At the revPBE level, ZrTa4C5 (R-3m, rhombohedral) shows a density of states within about 0.4 eV of the Fermi level of 0.291 states/eV per atom. At the revPBE level, tetragonal tungsten disilicide (I4/mmm, tetragonal) (at a (001) biaxial strain of -2.4%) shows a density of states within about 0.4 eV of the Fermi level of 0.148 states/eV per atom. At the r2SCAN meta-GGA level, a neutral C vacancy (next to 6 Ti) in TiHfCN (R3m) (32-atom cell) shows a density of states within about 0.4 eV of the Fermi level of 0.261 states/eV per atom. According to DFT (PBE), YTi2AlN4 (P-42m, tetragonal) has a density of states within about 0.4 eV of the Fermi level of 0.494 states/eV per atom. According to rSCAN, TaMoS4 (P-6m2) (under -1% of biaxial strain in the (0001) plane) (remark: doubtful) has a density of states within about 0.4 eV of the Fermi level of 0.319 states/eV per atom. At the r2SCAN meta-GGA level, neutral interstitial N (N_i) in ordered Hf0.5Zr0.5H2 (C2/m, monoclinic) (cell size N_atoms = 24) shows a density of states within about 0.4 eV of the Fermi level of 0.260 states/eV per atom. At the LAK level, PdTa2S4Te2 (Cm, monoclinic) shows a density of states within about 0.4 eV of the Fermi level of 0.220 states/eV per atom. At the TPSS level, a Nb dopant on a Zr site (Nb_Zr) (site 2 of 3) in TiZr5N6 (P-6m2, hexagonal) (Nb doping level: 20%) shows a density of states within about 0.4 eV of the Fermi level of 0.318 states/eV per atom. According to DFT-LDA, As substituting for Sn in SnSi7 (P3m1) (1 in 4) has a density of states within about 0.4 eV of the Fermi level of 0.133 states/eV per atom. According to r2SCAN meta-GGA, TaWMo (I4mm) has a density of states within about 0.4 eV of the Fermi level of 0.415 states/eV per atom. According to DFT (PBEsol), HfZrN (Pmn21) has a density of states within about 0.4 eV of the Fermi level of 0.463 states/eV per atom. According to PBE+D3(BJ), a neutral S interstitial in TiMoS4 (P-6m2) (24-atom cell) has a density of states within about 0.4 eV of the Fermi level of 0.243 states/eV per atom. At the DFT (PBE) level, PdCo5 (P-6m2, hexagonal) shows a density of states within about 0.4 eV of the Fermi level of 0.995 states/eV per atom, a spin polarisation near the Fermi level of -63.58 % and a largest spin moment on one atom of 1.768 μB. At the DFT (PBE) level, Li3Ag3Sn2 (Pmm2, orthorhombic) shows a density of states within about 0.4 eV of the Fermi level of 0.296 states/eV per atom. At the DFT (PBE) level, TiHfNbC3 (P3m1, trigonal) shows a density of states within about 0.4 eV of the Fermi level of 0.263 states/eV per atom, a shear modulus (Hill average) of 195.8 GPa, a Young's modulus (Hill average) of 470.0 GPa, an elastic constant C11 of 519.5 GPa, an elastic constant C12 of 127.8 GPa and an elastic constant C13 of 139.8 GPa. According to r²SCAN+D3(BJ), a Cl dopant on a Se site (Cl_Se) (site 6 of 7) in Ta2W2Se7Te (P1, triclinic) (1 of 14 replaced) (remark: doubtful) has a density of states within about 0.4 eV of the Fermi level of 0.375 states/eV per atom.